{"compound": "layered hexagonal MgMoN2", "method": "HSE06", "E_form [eV/atom]": -0.9}
{"compound": "Ru4Te7Se", "space_group": "R3", "method": "r2SCAN+rVV10", "E_form [eV/atom]": -0.4}
{"compound": "monoclinic BiZn23GaCr7N32", "space_group": "Cm, no. 8", "method": "r²SCAN", "E_form [eV/atom]": -0.2}
{"compound": "Mg3Be8Al6GeSiN16", "space_group": "P3m1", "method": "r²SCAN", "E_form [eV/atom]": -1.2}
{"compound": "tetragonal Pd2AuCd", "space_group": "P4/mmm, no. 123", "method": "r²SCAN", "E_form [eV/atom]": -0.3}
{"compound": "orthorhombic TlRh2O4", "space_group": "Pmmn, no. 59", "method": "r²SCAN", "E_form [eV/atom]": -0.9}
{"compound": "MgHfTi2", "space_group": "P-3m1", "method": "r²SCAN", "E_form [eV/atom]": 0.1}
{"compound": "trigonal GaNHF", "space_group": "P-3m1, no. 164", "method": "HSE06+D3", "E_form [eV/atom]": -1.1}